Simulation summary

| crystal | symmetry | system | theory | remark | result |
|---|---|---|---|---|---|
| iodine loss from adsorbed SiI2CH3 (SiI2CH3* → SiICH3* + I*) on the Mo/Si-terminated (110) slab of tetragonal MoSi2 | - | - | r2SCAN+rVV10//rev-vdW-DF2 | not checked against measurements | reaction energy (each species adsorbed separately) 0.17 eV |
| ordered Ga0.75Al0.25P | P-43m, no. 215 | Nb substituting for Ga (Nb_{Ga}), ordered alloy | r2SCAN with HSE06 band edges | less sure for a partly filled d or f shell | transition level above valence band (+1/0) 0.75 eV; transition level below conduction band (+1/0) 1.54 eV |
| clean monoclinic ZrO2(-111) surface | - | F atom (bonded to 3 Zr of the surface) of reacted CF2 (split into CF (on O and Zr) and F (on Zr)), coverage 0.75 × 10¹⁴ cm⁻² | r2SCAN on r2SCAN+rVV10 geometries | other products may be lower | Bader charge of F (ground state) -0.78 e; Bader charge of F (with the core hole, counting its charge) -0.02 e; adsorbate's gain of Bader electrons with the core hole (which overstates the charge transfer) 0.22 |
| GaAs | - | Sn–vacancy defect pair (Sn_{Ga}–V_{As}), spin magnetic moments of 0 and 1 μB in charge states +2 and +1, respectively | HISS | one charge is never the lowest (negative U); such values missed their lab check | relaxation energy (charge +2, from the geometry of charge +1) 0.40 eV; Huang Rhys factor (charge +2, from the geometry of charge +1) 31; effective phonon energy (charge +2, along the +2/+1 configuration coordinate) 12 meV; relaxation energy (charge +1, from the geometry of charge +2) 0.46 eV; Huang Rhys factor (charge +1, from the geometry of charge +2) 34; effective phonon energy (charge +1, along the +2/+1 configuration coordinate) 13 meV |
| initially bare rutile TiO2(110), after replacing 7.8 O per nm² by S | - | reaction O(surface) + 1/2 S2(g) → S(surface) + 1/2 O2(g), 1.15 nm² supercell | RPBE//r2SCAN+rVV10 | not checked against measurements; sensitive to the slab's thickness | mean reaction energy (from zero up to this coverage) 2.43 eV |
| a shorted capacitor of wurtzite Al0.67Sc0.33N (0001) between Pt(111) electrodes | - | 8 cation planes thick, ordered alloy with zigzag chains of the rarer cation, fcc Pt strained to fit the film, abrupt single-domain model, with Sc in place of all the outermost cations at its top interface, polarized toward the top interface | RPBE on r2SCAN+rVV10 geometries | not checked against measurements | shift of the top interface's electron barrier from the stoichiometric interface's 0.78 eV |
| bare monoclinic HfO2(001) | - | surface Hf atom (bonded to H and 6 O; 1.1 Å below the adsorbate-free surface's top heavy atom) beside reacted trisilylamine (split into H8NSi3 (on Hf and O) and H (on Hf)), coverage 0.95 per nm² | r2SCAN on r2SCAN+rVV10 geometries | the surface is metastable, as it has a lower form; other products may be lower | Bader charge of Hf (ground state) 2.58 e; Bader charge of Hf (with the core hole, counting its charge) 2.69 e |
| surface obtained by adding 1.2 F atoms per nm² to bare Mo(110) | - | recoil ejection of F from the surface, outermost F atom with 3 F-Mo bonds to the surface, 5.442 eV recoil along the outward surface normal, 0.84 nm² cell, 0 K, single trajectory | r2SCAN molecular dynamics | the fragment may still share charge with the slab where its flight was stopped | greatest force pulling the F back 2.42 eV/Å; rise of the F at the greatest force 0.54 Å; angle of its flight from the normal (as the F comes clear) 5 degrees; kinetic energy of its lateral motion (as the F comes clear) 0.01 eV; kinetic energy of the slab (as the F comes clear) 0.11 eV; largest displacement in the slab (as the F comes clear) 0.14 Å |